First-principles data

formula  case  functional  remark  oxygen-17 quadrupolar coupling C_Q [MHz]
non-crystalline InGaZnO$_{4}$  O atom (bonded to 1 Ga and 2 Zn at 1.87 to 2.07 Å), melt-quench model no. 5, without defects  HSE06 on r2SCAN geometries  such values missed their lab check; a learned potential made the glass  -4.57